{"compound": "Si0.34C0.3N0.36:H glass (50 at.% H, mass density 1.943 g cm⁻³)", "method": "r2SCAN+rVV10", "remark": "a learned potential made the glass", "pressure [GPa]": 2.0}
{"compound": "Si0.299C0.377N0.325:H glass (23 at.% H, mass density 2.001 g cm⁻³)", "method": "r2SCAN+rVV10", "remark": "a learned potential made the glass", "pressure [GPa]": -2.0}
{"compound": "SiB0.667 glass (mass density 2.215 g cm⁻³)", "method": "r2SCAN+rVV10", "remark": "a learned potential made the glass", "pressure [GPa]": -4.5}
{"compound": "silicon-boron-nitrogen-hydrogen glass (23 at.% Si, 42 at.% B, 12 at.% N and 23 at.% H, ρ = 1.703 g/cm³)", "method": "r2SCAN+rVV10", "remark": "a learned potential made the glass", "pressure [GPa]": -1.5}
{"compound": "C:H glass (42 at.% H, mass density 1.944 g cm⁻³)", "method": "r2SCAN+rVV10", "remark": "a learned potential made the glass; the glass is under strong stress", "pressure [GPa]": 11.2}
{"compound": "Si0.85N0.15:H glass (20 at.% H, mass density 2.412 g cm⁻³)", "method": "r2SCAN+rVV10", "remark": "a learned potential made the glass", "pressure [GPa]": 3.9}
{"compound": "C:H glass (48 at.% H, mass density 1.693 g cm⁻³)", "method": "r2SCAN+rVV10", "remark": "a learned potential made the glass", "pressure [GPa]": 5.6}
{"compound": "Si0.324C0.676:H glass (32 at.% H, mass density 2.333 g cm⁻³)", "method": "r2SCAN+rVV10", "remark": "a learned potential made the glass", "pressure [GPa]": 2.8}
{"compound": "amorphous Si60C40 at 2.644 g/cm³", "method": "r2SCAN+rVV10", "remark": "a learned potential made the glass", "pressure [GPa]": -6.7}
{"compound": "B0.5N0.5:H glass (8 at.% H, mass density 2.975 g cm⁻³)", "method": "r2SCAN+rVV10", "remark": "a learned potential made the glass; the glass is under strong stress", "pressure [GPa]": 11.1}
{"compound": "Si0.761N0.239:H glass (8 at.% H, mass density 2.144 g cm⁻³)", "method": "r2SCAN+rVV10", "remark": "a learned potential made the glass", "pressure [GPa]": -3.5}
{"compound": "silicon-oxygen glass (91 at.% Si and 9 at.% O, mass density 2.335 g cm⁻³)", "method": "r2SCAN+rVV10", "remark": "a learned potential made the glass", "pressure [GPa]": 0.3}
{"compound": "SiB1.207N1.241 glass (mass density 2.561 g cm⁻³)", "method": "r2SCAN+rVV10", "remark": "a learned potential made the glass", "pressure [GPa]": 4.3}
{"compound": "B:H glass (32 at.% H, mass density 1.469 g cm⁻³)", "method": "r2SCAN+rVV10", "remark": "a learned potential made the glass", "pressure [GPa]": 0.0}
{"compound": "B0.6N0.4:H glass (5 at.% H, mass density 3.420 g cm⁻³)", "method": "r2SCAN+rVV10", "remark": "a learned potential made the glass; the glass is under strong stress", "pressure [GPa]": 44.8}
{"compound": "Si:H glass (28 at.% H, mass density 2.260 g cm⁻³)", "method": "r2SCAN+rVV10", "remark": "a learned potential made the glass", "pressure [GPa]": 5.7}
{"compound": "amorphous Si81H19 at 2.246 g/cm³", "method": "r2SCAN+rVV10", "remark": "a learned potential made the glass", "pressure [GPa]": 3.5}
{"compound": "silicon-carbon-nitrogen-oxygen glass (39 at.% Si, 41 at.% C, 13 at.% N and 7 at.% O, mass density 2.547 g cm⁻³)", "method": "r2SCAN+rVV10", "remark": "a learned potential made the glass", "pressure [GPa]": -4.8}
{"compound": "amorphous Si51C21N15H13 at 2.253 g/cm³", "method": "r2SCAN+rVV10", "remark": "a learned potential made the glass", "pressure [GPa]": -3.5}
{"compound": "Si0.13B0.675N0.195:H glass (23 at.% H, mass density 2.345 g cm⁻³)", "method": "r2SCAN+rVV10", "remark": "a learned potential made the glass", "pressure [GPa]": 6.7}
{"compound": "amorphous Si35N33H21C11 at 2.278 g/cm³", "method": "r2SCAN+rVV10", "remark": "a learned potential made the glass", "pressure [GPa]": -3.2}
{"compound": "amorphous B68H27N5 at 1.439 g/cm³", "method": "r2SCAN+rVV10", "remark": "a learned potential made the glass", "pressure [GPa]": -1.3}
{"compound": "SiC19 glass (mass density 3.450 g cm⁻³)", "method": "r2SCAN+rVV10", "remark": "a learned potential made the glass; the glass is under strong stress", "pressure [GPa]": 18.1}
{"compound": "boron-carbon-nitrogen glass (24 at.% B, 61 at.% C and 15 at.% N, mass density 3.048 g cm⁻³)", "method": "r2SCAN+rVV10", "remark": "a learned potential made the glass; the glass is under strong stress", "pressure [GPa]": 13.8}
{"compound": "silicon-boron-carbon-hydrogen glass (37 at.% Si, 18 at.% B, 5 at.% C and 40 at.% H, ρ = 2.195 g/cm³)", "method": "r2SCAN+rVV10", "remark": "a learned potential made the glass; the alloy has partly unmixed", "pressure [GPa]": 8.4}